DFT results

Q: What does SevenNet-0 (machine-learned potential) give for Nb1 O8 Sc2 Ta1 [C2]?
A: The bulk modulus B0 is 133 GPa.